crystal & theory & remark & material density [g/cm³] & modulus of elasticity [GPa] & average number of nearest neighbors per cation & mean bond length [angstrom] & energy of formation from the elements [eV per atom] \\
\hline
a-Ta$_{25.1}$Al$_{4.8}$O$_{70.1}$ & r2SCAN+rVV10 & a learned potential made the glass & 6.914 & 85.285 & 5.372 & 1.930 & -3.042 \\
amorphous La50Hf28Nb22 oxide & r2SCAN+rVV10 & a learned potential made the glass & 6.675 & 90.236 & 6.463 & 2.287 & -3.578 \\